Computed values

Pt9 Sc1 Ti2 (P4/mmm) was studied in r2SCAN, where its elastic stiffness C11 equals 353 GPa, its elastic stiffness C12 equals 192 GPa, its elastic stiffness C13 equals 190 GPa, its elastic stiffness C33 equals 351 GPa, its elastic stiffness C44 equals 139 GPa and its elastic stiffness C66 equals 141 GPa.

zinc selenide (R3m) was studied in r2SCAN, where its elastic stiffness C11 equals 108 GPa, its elastic stiffness C12 equals 48.6 GPa, its elastic stiffness C13 equals 36.9 GPa, its elastic stiffness C33 equals 125 GPa, its elastic stiffness C44 equals 25.1 GPa and its elastic stiffness C14 equals 3.4 GPa.

Pd4 Sn2 Sr3 (C2/m) was studied in r2SCAN, where its elastic stiffness C44 equals 30.5 GPa, its elastic stiffness C55 equals 19.8 GPa, its elastic stiffness C66 equals 19.0 GPa, its elastic stiffness C15 equals -5.0 GPa, its elastic stiffness C25 equals 6.6 GPa and its elastic stiffness C35 equals 9.1 GPa.

Ag1 Cu1 O4 Pt1 (C2/m) was studied in r2SCAN, where its elastic stiffness C46 equals 12.9 GPa.